InGaZnO$_{4}$ (amorphous, low density, 4.75 g/cm³), hydroxyl's O at interstitial H (charge +1) | LAK with a full core hole on r²SCAN geometries (remark: such values missed their lab check; a learned potential made the glass; some sites aren't minima in HSE06; some sites include a lasting rearrangement of the glass) | O K-edge absorption centroid shift relative to the same atom without the defect, averaged over 33 sites: 0.90 eV | ΔE$_{centroid}$ (O K-edge XAS, same atom with defect minus without, min over 33 sites): 0.49 eV | defect-induced shift of the O K-edge XAS centroid for the same atom (highest of 33 sites): 1.36 eV | 1σ spread in the O K-edge centroid shift across 33 sites: 0.22 eV | average shift in the center of gravity of the O K-edge absorption relative to the same atom without the defect (4 sites with 1 Ga and 1 Zn nearest neighbors): 0.86 eV | O K-edge XAS centroid shift versus the same atom in the defect-free cell, averaged over 4 sites with 2 In neighbours: 0.92 eV